Relaxed structures from a DFT study of a Si dangling bond (backed by three Si) near the interface of HfO2 on Si(001)

They can include metastable forms and reference structures, such as a clean host or a free molecule. Learned potentials proposed many of the starting structures, and made any amorphous part.

A reaction's end (H4Hf39O90Si104, charge -1, net moment 1 μB), relaxed in r2SCAN:
237
Lattice="10.8885 0 0 0 10.8885 0 -0.3885 -0.5417 31.6355" pbc="T T T"
O 1.242 9.267 0.161
O 1.089 4.098 0.275
Si 7.438 2.971 0.362
Si 7.611 8.39 0.387
Si 0.109 10.434 0.392
Si 5.312 10.699 0.435
Si 2.289 3.024 0.54
Si 6.15 4.966 0.589
Si 10.767 5.143 0.659
Si 2.327 8.164 0.699
H 4.565 4.779 1.132
Si 1.163 1.256 1.677
Si 9.273 9.477 1.705
Si 6.49 1.364 1.808
Si 9.147 3.927 1.812
Si 6.697 6.794 1.921
Si 3.865 9.47 1.863
Si 1.055 6.702 1.977
Si 3.7 3.925 2.15
Si 7.939 -0.018 3.098
Si 10.625 2.581 3.097
Si 2.506 -0.013 3.176
Si 5.213 8.091 3.216
Si 10.572 8.137 3.206
Si 5.211 2.611 3.319
Si 8.031 5.414 3.276
Si 2.457 5.45 3.367
Si 9.298 1.28 4.538
Si 1.109 9.502 4.527
Si 6.609 9.489 4.513
Si 3.818 1.286 4.643
Si 1.077 3.964 4.554
Si 6.59 4.059 4.587
Si 3.867 6.789 4.652
Si 9.335 6.769 4.651
Si 5.245 -0.073 5.921
Si 10.649 -0.053 5.922
Si 7.961 2.668 5.909
Si 7.936 8.141 5.93
Si 2.473 8.158 5.934
Si 2.461 2.667 5.954
Si 5.225 5.395 5.967
Si 10.693 5.38 5.952
Si 1.113 1.305 7.301
Si 6.599 1.305 7.287
Si 3.848 4.03 7.314
Si 9.313 4.028 7.287
Si 1.163 6.751 7.314
Si 6.592 6.78 7.297
Si 3.868 9.482 7.289
Si 9.304 9.478 7.308
Si 2.511 -0.039 8.623
Si 5.235 2.666 8.649
Si 7.972 5.415 8.618
Si 5.218 8.12 8.648
Si 7.953 -0.045 8.668
Si 10.671 2.683 8.653
Si 2.522 5.403 8.688
Si 10.671 8.112 8.655
Si 3.852 1.306 10.008
Si 9.325 1.331 10.016
Si 1.146 4.029 10.036
Si 6.618 4.066 9.972
Si 9.322 6.74 10.025
Si 3.903 6.76 10.043
Si 1.177 9.481 9.988
Si 6.569 9.477 10.022
Si 10.729 -0.022 11.33
Si 7.985 2.74 11.335
Si 5.199 -0.045 11.372
Si 2.516 2.664 11.387
Si 5.277 5.383 11.373
Si 10.697 5.402 11.399
Si 2.535 8.137 11.36
Si 7.92 8.079 11.352
Si 6.556 1.418 12.621
Si 9.333 9.48 12.583
Si 3.916 4.015 12.721
Si 1.226 6.753 12.725
Si 1.171 1.31 12.786
Si 9.343 4.048 12.784
Si 6.604 6.716 12.799
Si 3.861 9.474 12.782
Si 7.973 0.041 13.788
Si 10.675 8.136 13.94
Si 5.253 2.685 14.121
Si 2.637 5.402 14.083
Si 5.206 8.077 14.129
Si 2.526 -0.037 14.18
Si -0.141 2.719 14.156
Si 7.983 5.365 14.192
Si 6.673 9.591 15.137
Si 9.226 1.312 15.289
Si 9.463 6.759 15.4
Si 1.105 9.409 15.412
Si 1.304 4.085 15.509
Si 3.951 1.293 15.558
Si 6.583 4.015 15.59
Si 3.916 6.712 15.628
Si 8.117 8.347 16.41
Si 10.326 10.601 16.54
Si 1.978 7.613 16.641
Si 5.552 -0.019 16.735
Si 0.335 5.863 16.702
Si 7.673 2.288 16.768
Si 2.915 2.963 16.879
Si 5.146 5.2 17.091
O 9.179 9.488 17.193
O 6.628 1.106 17.325
O 6.993 7.65 17.321
O 4.036 4.014 17.575
O 10.607 0.42 18.01
H 8.374 2.837 17.956
H 2.171 8.048 18.045
O 5.016 9.886 17.961
O -0.01 5.416 18.221
O 2.362 2.328 18.286
O 5.746 5.755 18.52
Hf 5.99 8.007 19.013
Hf 9.245 10.229 19.297
Hf 1.011 1.397 19.45
O 7.733 8.985 19.4
O 1.694 10.298 19.544
O 3.927 7.899 19.579
Hf 3.7 10.008 19.7
O 10.597 2.845 19.782
O 8.602 6.157 19.849
O 8.107 0.903 19.868
O 4.345 1.073 19.921
O 5.99 3.02 20.024
Hf 10.141 4.867 19.968
Hf 3.952 3.18 20.181
O 10.131 8.751 20.312
Hf 6.849 4.967 20.423
O 2.503 4.575 20.479
O 8.525 3.783 20.64
O 5.513 9.746 20.621
O 6.533 7.133 20.726
O 10.506 0.383 20.779
Hf 6.268 0.918 20.754
O 4.84 5.07 21.044
O 2.104 1.982 21.059
Hf 3.373 6.633 21.14
Hf 8.394 7.855 21.164
Hf 9.239 2.019 21.369
O 0.375 5.291 21.548
Hf 0.885 9.596 21.48
O 1.554 7.662 21.58
O 2.979 10.085 21.636
O 7.662 9.903 21.88
O 7.344 1.949 22.165
O 4.064 2.9 22.226
Hf 1.695 3.824 22.28
O 4.455 7.688 22.332
O 9.179 6.376 22.421
O 6.935 4.976 22.475
O 5.276 0.495 22.636
O -0.198 2.839 22.556
Hf 3.228 0.889 22.739
Hf 5.729 9.145 22.751
O 3.074 5.446 22.938
O 10.237 8.76 22.87
Hf 0.205 6.785 23.004
Hf 5.058 4.539 23.211
O 7.442 7.975 23.238
O 1.111 -0.215 23.259
O 9.246 0.789 23.404
O 2.069 2.282 23.68
Hf 8.657 9.768 23.714
Hf 7.878 6.023 24.011
Hf 0.24 1.502 24.093
Hf 6.838 1.5 24.081
O 0.91 5.061 24.067
O 6.056 3.264 24.355
O 1.693 7.747 24.352
O 6.715 10.37 24.417
O 3.346 -0.212 24.496
O 5.764 6.011 24.509
O 9.986 6.676 24.843
O 4.997 8.631 24.757
Hf 2.671 6.005 24.959
O 3.719 4.246 25.11
O 8.602 4.44 25.215
Hf 1.708 9.602 25.269
O 0.297 2.884 25.546
O 5.18 1.369 25.597
O 8.902 9.638 25.706
O 0.774 0.427 25.799
O 8.038 1.524 25.768
Hf -0.314 4.834 25.777
O 7.7 7.07 25.827
Hf 4.818 10.313 25.921
Hf 5.722 7.294 26.075
Hf 4.413 2.995 26.441
O 3.718 6.861 26.491
O 1.472 5.689 26.563
Hf 9.458 7.796 26.57
O 0.395 8.736 26.727
Hf 7.862 3.296 26.838
O 3.092 9.536 26.792
O 5.995 4.172 26.879
O 6.276 9.225 27.048
Hf 8.061 -0.127 27.327
Hf 0.526 1.849 27.37
O 2.551 2.712 27.366
O 9.835 3.406 27.367
O 9.949 6.021 27.514
O 9.872 0.517 27.864
O 4.566 0.354 27.976
O 7.171 1.716 28.041
Hf 2.419 6.718 28.14
O 6.179 6.754 28.084
O 8.954 8.92 28.213
O 1.483 0.254 28.57
O 7.888 4.364 28.712
O 3.739 5.306 28.683
Hf -0.011 9.737 28.693
O 4.785 2.971 28.792
Hf 5.931 4.911 28.838
Hf 3.191 9.998 28.839
Hf 10.153 4.657 29.026
O 1.686 8.501 29.012
O 0.588 3.005 29.105
O 6.977 -0.448 29.205
Hf 2.56 3.653 29.177
O 1.266 5.401 29.193
O 4.375 8.41 29.186
Hf 6.362 8.491 29.175
Hf 5.766 1.22 29.356
O 7.489 7.384 30.494
O 10.216 10.242 30.507
O 4.402 -0.063 30.631
O 2.797 2.513 30.818
O 5.477 5.011 30.767
O 9.767 5.149 30.903
H 2.602 6.943 31.184
O 6.04 9.003 31.583

A reaction's end (H4Hf39O90Si104, charge -1, net moment 1 μB), relaxed in r2SCAN:
237
Lattice="10.8885 0 0 0 10.8885 0 -0.3885 -0.5417 31.6355" pbc="T T T"
O 6.478 9.597 0.02
O 1.295 9.301 0.154
O 1.19 4.141 0.29
Si 5.143 10.482 0.319
Si 7.423 3.083 0.363
Si 7.629 8.377 0.414
Si 0.153 10.463 0.393
Si 2.407 3.067 0.562
Si 5.862 4.92 0.677
Si 10.822 5.134 0.664
Si 2.311 8.136 0.69
H 5.628 0.757 1.29
Si 1.222 1.3 1.671
Si 9.319 9.484 1.702
Si 9.186 3.936 1.819
Si 3.991 4.114 1.926
Si 6.685 6.754 1.884
Si 3.833 9.389 1.921
Si 1.074 6.697 2.002
Si 6.761 1.647 2.054
Si 8.03 -0.018 3.147
Si 10.679 2.601 3.104
Si 2.533 0.015 3.18
Si 5.287 8.084 3.234
Si 10.609 8.155 3.222
Si 2.579 5.429 3.277
Si 8.057 5.436 3.263
Si 5.203 2.74 3.382
Si 1.163 4.001 4.515
Si 1.15 9.521 4.54
Si 6.645 9.515 4.531
Si 3.867 1.309 4.643
Si 9.37 1.31 4.571
Si 6.64 4.116 4.636
Si 3.898 6.794 4.642
Si 9.361 6.784 4.649
Si 5.283 -0.044 5.934
Si 8.006 2.693 5.926
Si 10.751 5.395 5.926
Si 2.514 8.168 5.933
Si 7.974 8.161 5.941
Si 10.703 -0.037 5.95
Si 2.499 2.687 5.951
Si 5.262 5.443 5.997
Si 1.16 1.332 7.316
Si 6.639 1.329 7.3
Si 3.887 4.048 7.317
Si 9.371 4.053 7.285
Si 1.197 6.767 7.312
Si 6.629 6.817 7.324
Si 3.905 9.499 7.291
Si 9.342 9.495 7.32
Si 2.549 -0.023 8.632
Si 8.015 5.434 8.621
Si 7.986 -0.029 8.679
Si 5.268 2.685 8.659
Si 10.708 2.704 8.664
Si 2.552 5.418 8.691
Si 5.25 8.147 8.668
Si 10.706 8.124 8.663
Si 3.885 1.322 10.018
Si 9.356 1.35 10.024
Si 1.178 4.048 10.047
Si 6.654 4.085 9.975
Si 3.93 6.776 10.048
Si 9.355 6.756 10.035
Si 1.208 9.498 9.994
Si 6.599 9.5 10.039
Si -0.133 -0.008 11.335
Si 8.011 2.754 11.342
Si 5.225 -0.027 11.386
Si 2.544 2.678 11.395
Si 5.306 5.398 11.376
Si 10.724 5.415 11.41
Si 2.558 8.149 11.367
Si 7.947 8.092 11.361
Si 6.578 1.436 12.631
Si 9.356 9.495 12.589
Si 3.943 4.029 12.726
Si 1.249 6.767 12.736
Si 1.194 1.323 12.792
Si 9.366 4.061 12.792
Si 6.627 6.729 12.805
Si 3.881 9.487 12.789
Si 7.99 0.052 13.791
Si 10.693 8.149 13.943
Si 5.272 2.697 14.13
Si 2.658 5.411 14.087
Si 5.223 8.085 14.133
Si 2.543 -0.027 14.185
Si -0.123 2.729 14.161
Si 8.001 5.373 14.197
Si 6.685 9.603 15.139
Si 9.239 1.323 15.291
Si 9.477 6.771 15.4
Si 1.119 9.421 15.417
Si 1.32 4.096 15.512
Si 3.965 1.304 15.564
Si 6.599 4.024 15.599
Si 3.931 6.722 15.633
Si 8.123 8.351 16.408
Si 10.332 -0.281 16.538
Si 1.99 7.623 16.641
Si 5.561 -0.013 16.738
Si 0.347 5.874 16.7
Si 7.685 2.293 16.773
Si 2.922 2.97 16.885
Si 5.154 5.205 17.093
O 9.185 9.493 17.193
O 6.639 1.11 17.33
O 6.999 7.655 17.321
O 4.043 4.021 17.584
O 10.604 0.428 18.009
H 8.388 2.838 17.962
H 2.179 8.062 18.044
O 5.018 9.89 17.962
O -0.01 5.423 18.217
O 2.369 2.336 18.296
O 5.751 5.761 18.524
Hf 5.985 8.007 19.009
Hf 9.239 10.231 19.289
Hf 1.002 1.398 19.445
O 7.723 8.99 19.402
O 1.683 10.297 19.54
O 3.918 7.893 19.576
Hf 3.688 10.001 19.693
O 10.588 2.845 19.78
O 8.59 6.161 19.844
O 8.095 0.899 19.869
O 4.332 1.067 19.924
O 5.976 3.018 20.021
Hf 10.127 4.868 19.954
Hf 3.939 3.175 20.17
O 10.121 8.751 20.302
Hf 6.834 4.968 20.418
O 2.485 4.566 20.476
O 8.51 3.783 20.63
O 5.496 9.74 20.622
O 6.522 7.137 20.729
O 10.495 0.383 20.776
Hf 6.255 0.91 20.755
O 4.821 5.067 21.036
O 2.09 1.974 21.06
Hf 3.354 6.625 21.131
Hf 8.384 7.857 21.161
Hf 9.222 2.02 21.36
O 0.353 5.285 21.538
Hf 0.869 9.589 21.471
O 1.533 7.654 21.575
O 2.963 10.08 21.631
O 7.634 9.907 21.887
O 7.329 1.949 22.161
O 4.052 2.891 22.22
Hf 1.673 3.814 22.27
O 4.433 7.678 22.327
O 9.152 6.367 22.416
O 6.912 4.972 22.47
O 5.263 0.491 22.637
O -0.217 2.829 22.555
Hf 3.216 0.885 22.73
Hf 5.707 9.132 22.747
O 3.051 5.433 22.93
O 10.202 8.749 22.855
Hf 0.177 6.775 22.996
Hf 5.038 4.526 23.205
O 7.421 7.973 23.24
O 1.087 -0.239 23.261
O 9.222 0.783 23.41
O 2.05 2.269 23.674
Hf 8.633 9.762 23.713
Hf 7.847 6.019 24.006
Hf 0.222 1.486 24.085
Hf 6.819 1.5 24.077
O 0.876 5.046 24.055
O 1.661 7.732 24.344
O 6.051 3.266 24.353
O 6.685 10.369 24.431
O 3.328 -0.227 24.486
O 5.733 6 24.504
O 9.951 6.663 24.835
O 4.978 8.613 24.752
Hf 2.638 5.982 24.943
O 3.691 4.229 25.106
O 8.559 4.431 25.209
Hf 1.69 9.588 25.255
O 0.264 2.865 25.541
O 5.148 1.374 25.587
O 8.881 9.628 25.705
O 0.75 0.407 25.794
O 8.004 1.52 25.776
Hf 10.528 4.809 25.765
O 7.664 7.057 25.831
Hf 4.815 10.307 25.898
Hf 5.682 7.267 26.078
Hf 4.374 2.986 26.455
O 1.424 5.655 26.539
O 3.667 6.847 26.48
Hf 9.428 7.78 26.562
O 0.373 8.711 26.725
Hf 7.805 3.303 26.841
O 3.089 9.512 26.773
O 5.944 4.177 26.896
O 6.26 9.209 27.038
Hf 8.032 -0.125 27.315
Hf 0.489 1.832 27.365
O 2.506 2.693 27.369
O 9.785 3.388 27.354
O 9.91 6.002 27.507
O 9.845 0.492 27.864
O 4.548 0.347 27.963
O 7.137 1.716 28.042
Hf 2.335 6.667 28.106
O 6.125 6.73 28.092
O 8.914 8.895 28.214
O 1.458 0.225 28.55
O 3.678 5.281 28.649
O 7.838 4.354 28.729
Hf -0.033 9.716 28.687
O 4.753 2.953 28.782
Hf 3.17 9.967 28.791
Hf 5.858 4.891 28.891
Hf 10.088 4.631 29.023
O 1.683 8.469 28.99
O 0.53 2.98 29.101
Hf 6.406 8.475 29.138
O 6.958 -0.445 29.196
Hf 2.504 3.627 29.181
O 1.207 5.373 29.183
Hf 5.735 1.208 29.348
O 4.433 8.473 29.27
O 7.479 7.393 30.51
O 10.226 10.231 30.505
O 4.347 -0.078 30.636
O 2.779 2.435 30.759
O 5.318 4.947 30.793
O 9.783 5.118 30.916
H 2.608 6.935 31.18

A reaction's end (H4Hf39O90Si104, charge -1, net moment 1 μB), relaxed in r2SCAN:
237
Lattice="10.8885 0 0 0 10.8885 0 -0.3885 -0.5417 31.6355" pbc="T T T"
O 1.302 9.31 0.158
O 1.108 4.086 0.331
Si 7.347 3.045 0.352
Si 7.604 8.347 0.39
Si 0.14 10.453 0.392
Si 5.364 10.715 0.45
Si 2.39 3.051 0.561
Si 0.194 5.388 0.553
Si 5.822 4.909 0.675
Si 2.424 8.248 0.69
H 9.842 4.931 1.418
Si 1.208 1.28 1.671
Si 9.293 9.46 1.682
Si 6.53 1.374 1.832
Si 3.964 4.089 1.925
Si 6.65 6.735 1.885
Si 3.928 9.517 1.902
Si 8.931 3.744 1.961
Si 1.222 6.805 2.041
Si 7.972 -0.033 3.098
Si 10.661 2.565 3.103
Si 2.509 -0.007 3.192
Si 5.254 8.086 3.225
Si 10.575 8.132 3.204
Si 5.172 2.621 3.287
Si 2.587 5.395 3.303
Si 7.94 5.394 3.327
Si 9.316 1.27 4.544
Si 1.125 3.99 4.514
Si 1.115 9.494 4.533
Si 6.633 9.489 4.52
Si 3.829 1.294 4.642
Si 6.539 4.016 4.625
Si 9.336 6.741 4.635
Si 3.889 6.785 4.649
Si 5.256 -0.07 5.916
Si 10.662 -0.061 5.933
Si 2.466 2.671 5.947
Si 7.967 2.655 5.914
Si 10.719 5.371 5.931
Si 2.484 8.145 5.929
Si 7.955 8.131 5.927
Si 5.217 5.393 5.993
Si 1.125 1.306 7.301
Si 6.606 1.296 7.295
Si 3.84 4.027 7.327
Si 9.333 4.021 7.273
Si 1.169 6.746 7.311
Si 6.607 6.774 7.3
Si 3.88 9.476 7.28
Si 9.313 9.469 7.313
Si 2.524 -0.044 8.618
Si 7.989 5.407 8.614
Si 5.227 8.114 8.645
Si 7.957 -0.056 8.674
Si 5.239 2.661 8.65
Si 10.677 2.678 8.652
Si 2.517 5.399 8.697
Si 10.68 8.106 8.658
Si 3.859 1.299 10.01
Si 9.33 1.325 10.016
Si 1.145 4.022 10.044
Si 6.628 4.061 9.968
Si 9.33 6.734 10.027
Si 3.908 6.755 10.042
Si 1.186 9.479 9.987
Si 6.572 9.468 10.027
Si 10.734 -0.028 11.329
Si 7.989 2.733 11.335
Si 5.203 -0.051 11.376
Si 2.52 2.657 11.388
Si 5.284 5.378 11.37
Si 10.699 5.395 11.405
Si 2.54 8.134 11.361
Si 7.924 8.07 11.354
Si 6.558 1.413 12.623
Si 9.335 9.475 12.583
Si 3.921 4.01 12.72
Si 1.229 6.749 12.727
Si 1.173 1.304 12.788
Si 9.343 4.042 12.788
Si 6.606 6.71 12.801
Si 3.863 9.47 12.786
Si 7.974 0.034 13.789
Si 10.676 8.133 13.94
Si 5.255 2.679 14.124
Si 2.639 5.396 14.082
Si 5.207 8.07 14.13
Si 2.526 -0.043 14.183
Si -0.14 2.713 14.157
Si 7.982 5.358 14.195
Si 6.672 9.585 15.139
Si 9.225 1.306 15.288
Si 9.461 6.755 15.399
Si 1.103 9.405 15.416
Si 1.305 4.08 15.508
Si 3.951 1.289 15.561
Si 6.581 4.01 15.595
Si 3.915 6.706 15.629
Si 8.114 8.341 16.413
Si 10.322 10.596 16.542
Si 1.976 7.607 16.641
Si 5.551 -0.024 16.737
Si 0.332 5.858 16.7
Si 7.673 2.282 16.769
Si 2.912 2.957 16.881
Si 5.142 5.195 17.096
O 9.174 9.483 17.196
O 6.629 1.099 17.327
O 6.991 7.646 17.326
O 4.032 4.008 17.58
O 10.597 0.419 18.012
H 8.375 2.831 17.957
H 2.167 8.041 18.045
O 5.012 9.882 17.964
O -0.02 5.411 18.217
O 2.355 2.323 18.287
O 5.738 5.752 18.526
Hf 5.982 8.001 19.016
Hf 9.233 10.231 19.297
O 7.718 8.988 19.405
Hf 0.999 1.397 19.45
O 1.684 10.298 19.544
O 3.918 7.896 19.58
Hf 3.691 10.006 19.701
O 10.583 2.843 19.784
O 8.587 6.157 19.849
O 8.094 0.902 19.88
O 4.338 1.071 19.927
O 5.981 3.019 20.031
Hf 10.125 4.865 19.962
Hf 3.944 3.177 20.183
O 10.118 8.751 20.307
Hf 6.837 4.964 20.432
O 2.492 4.571 20.478
O 8.512 3.782 20.648
O 5.498 9.743 20.63
O 6.522 7.131 20.734
O 10.494 0.382 20.78
Hf 6.256 0.911 20.769
O 4.827 5.07 21.049
O 2.094 1.98 21.06
Hf 3.359 6.631 21.138
Hf 8.382 7.857 21.165
Hf 9.224 2.018 21.375
O 0.359 5.29 21.54
Hf 0.873 9.594 21.476
O 1.538 7.659 21.574
O 2.966 10.082 21.636
O 7.64 9.909 21.887
O 7.327 1.951 22.183
O 4.056 2.896 22.228
Hf 1.68 3.822 22.274
O 4.437 7.684 22.338
O 9.158 6.371 22.417
O 6.917 4.959 22.488
O 5.261 0.491 22.647
O -0.21 2.838 22.557
Hf 3.215 0.884 22.74
Hf 5.712 9.138 22.762
O 3.056 5.445 22.933
O 10.214 8.758 22.86
Hf 0.183 6.784 22.994
Hf 5.035 4.539 23.217
O 7.428 7.976 23.242
O 1.101 -0.221 23.259
O 9.241 0.786 23.403
O 2.058 2.28 23.678
Hf 8.641 9.771 23.714
Hf 7.858 6.023 24.014
Hf 0.231 1.497 24.088
Hf 6.811 1.502 24.097
O 0.889 5.06 24.057
O 1.668 7.751 24.341
O 6.004 3.26 24.396
O 6.704 10.374 24.428
O 3.338 -0.223 24.497
O 5.752 6.008 24.514
O 9.965 6.674 24.836
O 4.995 8.621 24.767
Hf 2.646 6.013 24.951
O 3.697 4.262 25.105
O 8.578 4.435 25.214
Hf 1.698 9.6 25.267
O 0.284 2.879 25.541
O 5.167 1.356 25.621
O 8.889 9.635 25.707
O 0.759 0.42 25.795
O 8.018 1.532 25.772
Hf 10.553 4.825 25.76
O 7.684 7.061 25.839
Hf 4.806 10.301 25.931
Hf 5.707 7.276 26.095
Hf 4.42 3.016 26.425
O 3.687 6.876 26.478
O 1.446 5.685 26.552
Hf 9.445 7.799 26.563
O 0.387 8.726 26.724
O 3.076 9.537 26.8
Hf 7.838 3.299 26.853
O 5.988 4.193 26.913
O 6.261 9.207 27.059
Hf 8.049 -0.129 27.334
O 2.546 2.701 27.345
Hf 0.517 1.843 27.363
O 9.812 3.402 27.352
O 9.936 6.013 27.504
O 9.861 0.514 27.862
O 4.563 0.333 27.991
O 7.171 1.715 28.052
Hf 2.393 6.709 28.125
O 6.146 6.739 28.109
O 8.949 8.913 28.214
O 1.471 0.251 28.563
O 3.726 5.291 28.622
Hf -0.019 9.732 28.689
O 4.778 2.957 28.782
O 7.885 4.362 28.755
Hf 3.178 9.994 28.844
Hf 5.897 4.901 28.907
Hf 10.122 4.654 28.995
O 1.674 8.495 29.009
O 0.568 3.016 29.084
Hf 2.556 3.643 29.148
O 6.977 -0.455 29.205
O 1.263 5.395 29.195
O 4.365 8.417 29.21
Hf 6.349 8.482 29.186
Hf 5.755 1.21 29.358
O 7.456 7.332 30.492
O 10.224 10.235 30.507
O 4.428 -0.053 30.655
O 2.75 2.464 30.755
O 5.287 4.942 30.794
O 9.865 5.245 30.893
H 2.668 6.992 31.182
O 6.061 8.994 31.587

A reaction's end (H4Hf39O90Si104, charge -1, net moment 1 μB), relaxed in r2SCAN:
237
Lattice="10.8885 0 0 0 10.8885 0 -0.3885 -0.5417 31.6355" pbc="T T T"
O 1.296 9.315 0.159
Si 7.417 3.059 0.325
O 1.146 4.113 0.266
Si 7.6 8.263 0.331
Si 0.132 10.452 0.391
Si 5.357 10.6 0.376
Si 2.368 3.051 0.535
Si 5.827 4.865 0.679
Si 10.82 5.153 0.657
Si 2.356 8.19 0.701
Si 6.766 1.193 1.534
Si 9.284 9.416 1.641
Si 1.195 1.29 1.665
Si 9.167 3.936 1.77
Si 3.912 4.144 1.897
Si 6.652 6.71 1.868
Si 3.901 9.483 1.879
Si 1.09 6.72 1.975
H 5.665 1.723 2.61
Si 10.647 2.603 3.071
Si 8.015 10.815 3.057
Si 2.518 0.008 3.159
Si 8.038 5.41 3.227
Si 5.26 8.086 3.198
Si 10.585 8.128 3.176
Si 2.537 5.442 3.272
Si 4.964 2.893 3.505
Si 9.322 1.284 4.497
Si 1.127 3.995 4.493
Si 1.119 9.508 4.497
Si 6.629 9.505 4.485
Si 6.626 4.097 4.606
Si 3.886 6.789 4.613
Si 9.335 6.769 4.616
Si 3.774 1.3 4.678
Si 5.261 -0.052 5.892
Si 10.663 -0.044 5.899
Si 7.978 2.658 5.885
Si 10.717 5.388 5.902
Si 2.488 8.161 5.898
Si 7.948 8.151 5.908
Si 2.437 2.692 5.967
Si 5.242 5.421 5.964
Si 9.329 4.042 7.247
Si 1.096 1.323 7.301
Si 6.606 1.317 7.272
Si 3.857 4.047 7.299
Si 1.169 6.762 7.283
Si 6.596 6.81 7.293
Si 3.872 9.501 7.255
Si 9.313 9.49 7.282
Si 2.515 -0.024 8.605
Si 5.238 2.681 8.639
Si 10.656 2.701 8.65
Si 7.98 5.426 8.594
Si 10.678 8.123 8.636
Si 5.217 8.15 8.639
Si 7.958 -0.037 8.654
Si 2.525 5.417 8.673
Si 3.856 1.317 9.996
Si 9.319 1.343 10.01
Si 1.147 4.041 10.023
Si 6.625 4.079 9.957
Si 9.326 6.75 10.005
Si 3.904 6.776 10.026
Si 1.181 9.495 9.971
Si 6.571 9.494 10.014
Si 10.73 -0.011 11.325
Si 7.983 2.749 11.337
Si 7.92 8.086 11.346
Si 5.201 -0.033 11.374
Si 2.517 2.676 11.381
Si 5.278 5.396 11.363
Si 10.694 5.41 11.394
Si 2.534 8.151 11.355
Si 6.554 1.43 12.625
Si 9.33 9.492 12.578
Si 3.912 4.032 12.715
Si 1.216 6.77 12.718
Si 1.169 1.321 12.783
Si 9.34 4.058 12.783
Si 6.601 6.727 12.796
Si 3.858 9.484 12.781
Si 7.969 0.048 13.802
Si 10.668 8.148 13.953
Si 5.249 2.7 14.129
Si 2.627 5.416 14.087
Si 5.201 8.086 14.134
Si 2.522 -0.03 14.185
Si -0.147 2.727 14.16
Si 7.978 5.373 14.198
Si 6.67 9.593 15.147
Si 9.226 1.318 15.3
Si 9.454 6.764 15.411
Si 1.103 9.418 15.425
Si 1.298 4.091 15.509
Si 3.948 1.301 15.558
Si 6.579 4.025 15.601
Si 3.908 6.722 15.634
Si 8.104 8.346 16.433
Si 10.318 10.603 16.561
Si 5.543 -0.014 16.745
Si 0.327 5.863 16.718
Si 1.971 7.619 16.658
Si 7.67 2.296 16.783
Si 2.903 2.962 16.883
Si 5.134 5.206 17.106
O 9.17 9.488 17.2
O 6.623 1.112 17.323
O 6.97 7.653 17.327
O 4.022 4.017 17.563
O 10.59 0.42 18.025
H 8.368 2.841 17.974
O 5 9.892 17.959
H 2.159 8.049 18.062
O -0.016 5.412 18.231
O 2.337 2.315 18.271
O 5.726 5.757 18.532
Hf 5.982 8.001 19.044
Hf 9.235 10.229 19.32
O 7.731 8.974 19.404
Hf 1.006 1.399 19.469
O 1.687 10.297 19.544
O 3.92 7.897 19.584
Hf 3.693 10.008 19.712
O 10.583 2.839 19.784
O 8.096 0.902 19.886
O 4.346 1.071 19.926
O 8.59 6.144 19.852
O 5.994 3.016 20.04
Hf 10.13 4.858 19.984
Hf 3.958 3.177 20.221
O 10.127 8.745 20.317
O 2.503 4.569 20.487
Hf 6.849 4.955 20.458
O 5.512 9.734 20.619
O 8.523 3.775 20.674
O 6.531 7.123 20.747
O 10.499 0.378 20.789
Hf 6.26 0.907 20.782
O 2.103 1.981 21.066
O 4.837 5.064 21.064
Hf 3.363 6.627 21.152
Hf 8.394 7.852 21.183
Hf 9.229 2.007 21.397
Hf 0.879 9.588 21.487
O 0.372 5.287 21.55
O 1.548 7.654 21.578
O 2.973 10.076 21.638
O 7.665 9.892 21.881
O 7.333 1.937 22.199
O 4.066 2.888 22.244
Hf 1.688 3.823 22.295
O 4.448 7.682 22.34
O 9.172 6.363 22.423
O 6.931 4.947 22.503
O 5.263 0.472 22.644
O -0.202 2.837 22.561
Hf 3.218 0.87 22.76
Hf 5.727 9.13 22.774
O 3.061 5.444 22.942
O 10.232 8.753 22.872
Hf 0.198 6.778 23.011
Hf 5.042 4.541 23.238
O 7.446 7.968 23.248
O 1.114 -0.214 23.255
O 9.256 0.779 23.407
O 2.066 2.279 23.687
Hf 8.654 9.765 23.728
Hf 7.881 6.01 24.033
Hf 0.238 1.5 24.103
Hf 6.825 1.496 24.126
O 0.897 5.053 24.07
O 1.679 7.745 24.341
O 5.993 3.244 24.4
O 6.72 10.365 24.416
O 3.345 -0.225 24.504
O 5.778 6.001 24.518
O 9.978 6.667 24.846
O 5.009 8.617 24.764
Hf 2.652 6.01 24.974
O 3.712 4.266 25.113
O 8.593 4.428 25.239
Hf 1.693 9.592 25.275
O 0.295 2.882 25.549
O 5.186 1.337 25.633
O 8.886 9.628 25.717
O 0.767 0.423 25.796
O 8.034 1.526 25.784
Hf -0.316 4.828 25.793
O 7.703 7.06 25.841
Hf 4.802 10.287 25.945
Hf 5.725 7.269 26.099
Hf 4.442 3.008 26.429
O 3.711 6.873 26.478
O 1.466 5.699 26.574
Hf 9.461 7.787 26.582
O 0.386 8.739 26.712
O 3.068 9.526 26.791
Hf 7.874 3.288 26.892
O 6.016 4.166 26.917
O 6.255 9.18 27.064
O 2.567 2.697 27.348
Hf 8.063 -0.153 27.355
Hf 0.535 1.846 27.374
O 9.852 3.414 27.379
O 9.948 6.018 27.527
O 9.87 0.519 27.865
O 4.571 0.301 27.991
O 7.184 1.681 28.069
O 6.163 6.703 28.098
Hf 2.471 6.726 28.163
O 8.969 8.917 28.219
O 1.483 0.247 28.558
O 3.765 5.262 28.616
Hf -0.015 9.734 28.7
O 4.799 2.927 28.779
O 7.895 4.333 28.757
Hf 3.168 9.98 28.847
Hf 5.927 4.867 28.919
Hf 10.192 4.664 29.041
O 1.652 8.495 29.015
O 0.607 3.004 29.098
O 4.288 8.309 29.111
Hf 2.587 3.63 29.162
O 1.306 5.399 29.202
Hf 6.299 8.434 29.182
O 6.962 10.383 29.215
Hf 5.772 1.183 29.369
O 7.484 7.276 30.432
O 10.226 10.257 30.508
O 4.387 -0.159 30.599
O 2.793 2.431 30.76
O 5.287 4.909 30.802
O 9.813 5.173 30.909
H 2.638 6.974 31.188
O 5.968 8.815 31.483
